{"formula": "Mo (molybdenum)", "sg": "Im-3m", "case": "N_i diffusion, at the highest saddle for diffusion in three dimensions, N next to 4 Mo", "xc": "DFT-r2SCAN", "lower local-mode energy ħω_⊥ of nitrogen transverse to the path (frozen host) [meV]": 80, "ħω of N (stiffer of two modes perpendicular to the path, fixed host) [meV]": 80}
{"formula": "Al3Sc (scandium trialuminide)", "sg": "Pm-3m", "case": "bound N–vacancy pair, with the vacancy on the Al site,, N next to 3 Al and 2 Sc", "xc": "DFT-r2SCAN", "lowest of the three local vibrational mode energies of N (host atoms fixed) [meV]": 58, "intermediate ħω of the three localized N modes in a rigid host lattice [meV]": 65, "highest vibrational mode energy ħω of N (host atoms fixed) [meV]": 69}
{"formula": "Ru (elemental ruthenium)", "sg": "P63/mmc", "case": "bound vacancy–nitrogen pair, N next to 3 Ru", "xc": "DFT-r2SCAN", "lowest of the three local vibrational mode energies of N (host atoms fixed) [meV]": 56, "intermediate ħω of the three localized N modes in a rigid host lattice [meV]": 56, "highest vibrational mode energy ħω of N (host atoms fixed) [meV]": 61}
{"formula": "AuAl2", "sg": "Fm-3m", "case": "N trapped at a vacancy of Al, N next to 4 Al, one Au atom moved from its own site to a site of Al", "xc": "DFT-r2SCAN", "lowest of the three local vibrational mode energies of N (host atoms fixed) [meV]": 53, "intermediate ħω of the three localized N modes in a rigid host lattice [meV]": 53, "highest vibrational mode energy ħω of N (host atoms fixed) [meV]": 63}